Calculations on NbIrAl (P-62m) with DFT-r2SCAN yield a states at the Fermi level of 0.41 per eV per atom. With DFT-r2SCAN, we obtain for NbMoSi (P-62m) a states at the Fermi level of 0.37 per eV per atom.